Q: What does r2SCAN+rVV10 give for La3CoTe (lanthanum cobalt telluride) (Pnma)?
A: The enthalpy of formation is -0.77 eV atom⁻¹.

Task: estimate the r2SCAN result for ScHfRh4Si2 (scandium hafnium rhodium silicide) (Amm2).
Answer: enthalpy of formation -1.03 eV atom⁻¹